{"compound": "MoCuAl4", "space_group": "P4/mmm", "system": "(101) surface, 16.9 Å film", "method": "DFT (r2SCAN)", "vacuum work function [eV]": 4.36}
{"compound": "LaY2Sc2", "system": "(101) slab, ~12 Å thick, indexed on the ordered crystal's axes, outermost Sc replaced by Zr", "method": "DFT (PBEsol)", "density of states within about 0.2 eV of the Fermi energy [states/eV per atom]": 1.713}
{"compound": "tetragonal HfZr2Ag", "space_group": "No. 123", "method": "DFT (PBEsol)", "bulk modulus K [GPa]": 112}
{"compound": "tetragonal RuIn2", "space_group": "No. 123", "method": "hybrid DFT (HSE06)", "calculated energy gap [eV]": 0.00}
{"compound": "hexagonal HfAuIn", "space_group": "No. 187", "system": "(11-20) slab, 7.0 Å thick", "method": "DFT (PBEsol)", "vacuum work function [eV]": 4.43}
{"compound": "orthorhombic V15W", "space_group": "No. 65", "method": "hybrid DFT (HSE06)", "remark": "doubtful: it relaxed to a cell whose proportions differ from the given one's by over 8%", "ΔE_f [eV atom⁻¹]": -0.02}
{"compound": "monoclinic niobium(IV) selenide", "space_group": "No. 8", "system": "As replacing Se (site 2 of 2), 1 in every 24 substituted", "method": "r2SCAN+D3(BJ)", "energy of substitution [eV]": 1.58}
{"compound": "rhombohedral Fe3Co2Ni2", "space_group": "No. 160", "system": "(11-20) slab, 4.9 Å thick", "method": "DFT (PBEsol)", "density of states within about 0.2 eV of the Fermi energy [states/eV per atom]": 1.184, "near-E_F spin polarization [%]": -63.33, "maximum atom-resolved spin moment [μ_B]": 2.932}
{"compound": "YSc3Al4O12", "space_group": "Pm", "method": "DFT (r2SCAN)", "calculated energy gap [eV]": 5.06}
{"compound": "orthorhombic K4Li2AlGaP4", "space_group": "No. 23", "method": "DFT (PBEsol)", "static dielectric constant κ": 11.2}
{"compound": "MgZn3O4", "system": "(100) slab, thickness t ≈ 11 Å", "method": "hybrid DFT (HSE06)", "calculated min. direct gap [eV]": 3.284}
{"compound": "hexagonal Ca3IrIn3Ge2", "space_group": "No. 189", "system": "(10-10) slab, 12.6 Å thick", "method": "PET-OMAD-S (machine-learned potential)", "surface energy [J/m^2]": 0.88}